Within SCAN+rVV10, Bi4S4Br2ICl in Fmm2 is found to have a mean electron mass of 0.18 m_e. Within PBEsol, ZnAlZr in I4mm is found to have an energy of formation of -0.29 eV/atom. Within HSE12s, MoN in P63/mmc (remark: without LO-TO splitting) is found to have a top optical phonon of 658 cm-1. Ga2BaGe2 in I4/mmm was studied in mBEEF, where its energy of formation equals -0.37 eV/atom.